DFT results

- gas-phase ion-pair formation e⁻ + hfac → CF3CCHC(O)CF3⁺ (rearranged) + O⁻ + e⁻, parent molecule: the neutral radical of the hexafluoroacetylacetonato ligand: ωB97M-V//ωB97X-D3(BJ) (remark: not checked against measurements) E_th (thermochemical, 0 K) 12.31 eV
- tetragonal BaTiO₃ (space group P4mm), Al replacing Ti (Al_{Ti}): HSE06 hybrid DFT (remark: the perfect host is probably unstable at 0 K; not checked against measurements) highest thermodynamically stable charge state 1 e, q_min (lowest stable charge state) -1 e